{"formula": "transition state of the first step in aqueous-phase Ge-Sn cleavage of the GeSn model compound GeH₂(OH)-SnH₃ by F⁻", "case": "3 further explicit waters, etchant at 1 mol/L, direct path with no adduct; at this point: Ge-F forms, Ge-O forms and Ge-Sn breaks", "xc": "ωB97M-V/SMD//B3LYP-D4", "Wiberg bond index of the Ge–Sn bond to the leaving group": 0.48, "charge of the central Ge in Knizia's intrinsic atomic orbital scheme [e]": 1.04, "IAO charge q(Sn) of the leaving atom [e]": 0.01, "WBI(Ge–F, forming)": 0.56}